crystal	system	theory	remark	result
chlorinated (-111) face of monoclinic-phase HfO2 with 2.3 singly coordinated and 6.9 bridging Cl ligands per nm²	reaction Cl* + HfCp(NMe2)3 → NMe2* + Hf(C5H5)Cl(NMe2)2 (HfCp(NMe2)3 = (cyclopentadienyl)tris(dimethylamido)hafnium), in-plane cell area 1.31 nm²	r2SCAN+rVV10	not checked against measurements; includes the strain of a crowded layer	reaction energy (from the separated reactants to the adsorbed products) -0.71 eV; reaction energy (from the separated reactants to the separated products) 0.01 eV; desorption energy of the gaseous product 0.72 eV
clean TiN(100)	bis(acetylacetonato)dicarbonylruthenium adsorbed on a full inhibitor layer of bis(dimethylamino)dimethylsilane (bound by SiMe2(NMe2)2 → SiC4H12N* + C2H6N*; 1.1 per nm²), 1.78 nm² periodic slab, gas held at 10 Pa	transition-state theory on r2SCAN+rVV10	not checked against measurements; with estimated vibrations	log10 of the equilibrium fractional coverage by the intact molecule, ignoring reactions (250 °C) -6.7
bare tungsten(110)	reaction [C6H6N]* + MoCp2H2 → H* + [C6H6N]MoH(C5H5)2* (MoCp2H2 = bis(cyclopentadienyl)dihydridomolybdenum) at a full inhibitor layer of aniline (bound by aniline → C6H6N* + ½ H2; 2.7 per nm²), in-plane cell area 1.48 nm²	r2SCAN+rVV10	not checked against measurements	reaction energy (from the separated reactants to the adsorbed products) -0.45 eV
bare ruthenium(0001)	reaction Hf(NMe2)4 → Hf(NMe2)3* + NMe2* (Hf(NMe2)4 = tetrakis(dimethylamido)hafnium) at a full inhibitor layer of diethyl disulfide (bound by Et2S2 → 2 C2H5S*; 2.5 per nm²), less one molecule per cell,, in-plane cell area 1.57 nm²	optB88-vdW//r2SCAN+rVV10	not checked against measurements	transition-state energy (relative to the separated reactants) -0.53 eV; activation barrier (from the adsorbed state) 0.62 eV; shift of the transition-state energy by the inhibitor (inhibited less uninhibited surface, each at its best site) 2.03 eV; reaction energy (from the separated reactants to the adsorbed products) -0.97 eV
α-cristobalite SiO2(101) surface with 4.9 Si-H groups per nm²	reaction Si-H* + Hf(MeCp)2Me(OMe) → Si-Hf(MeCp)2(OMe)* + CH4 (Hf(MeCp)2Me(OMe) = methoxo(methyl)bis(methylcyclopentadienyl)hafnium), 1.63 nm² periodic slab, gas held at 10 Pa	transition-state theory on r2SCAN+rVV10	this method missed its lab check on sticking probabilities; with estimated vibrations	log10 of the net rate per site in s⁻¹, ignoring competing reactions (150 °C) -18.6; log10 of the net rate per site in s⁻¹, ignoring competing reactions (250 °C) -15.9; log10 of the net rate per site in s⁻¹, ignoring competing reactions (350 °C) -14.0; log10 of the net rate per site in s⁻¹, ignoring competing reactions (450 °C) -12.7